## InGaPSb (P3m1)
GGA-PBE results
mean atomic volume: 28.2 Å^3/atom

## TaSiC2 (P63mc)
DFT-LDA results
mean atomic volume: 11.9 Å^3/atom